{"compound": "RhCu3Al8", "space_group": "C2", "method": "PBEsol", "mean atomic volume [Å^3/atom]": 14.7}
{"compound": "InGa2As3", "space_group": "P63mc", "method": "HSE06+D3(BJ)", "theoretical smallest direct gap [eV]": 0.689}
{"compound": "Gd5CoTl3", "space_group": "P63/mcm", "method": "PBE+U", "largest on-site spin moment [Bohr magnetons]": 7.050}
{"compound": "K2BaV4O12", "space_group": "I-4", "method": "PBE+U", "theoretical k-mesh bandgap (can be wider than the actual bandgap, values under 0.1 eV given as 0) [eV]": 3.30}
{"compound": "CsLaBi", "space_group": "I4/mmm", "method": "MACE-MPA-0 (machine-learned potential)", "elastic stiffness c44 [GPa]": 8.30}
{"compound": "NaCl-type HfC", "method": "PET-MAD-S 1.6 (machine-learned potential)", "remark": "without LO-TO splitting", "highest optical phonon frequency at Γ [cm⁻¹]": 411}
{"compound": "BaCaHf2O6", "space_group": "I-42m", "system": "external pressure of 1.5 GPa", "method": "SevenNet-0+D3(BJ) (machine-learned potential)", "mean atomic volume [Å^3/atom]": 13.6}
{"compound": "Ga3AlSb4", "space_group": "R3m", "method": "PBEsol", "lattice parameter a [Å]": 4.334, "length of lattice vector c [Å]": 42.46, "crystal density [g cm⁻³]": 5.216, "average nearest-neighbor distance [Å]": 2.650}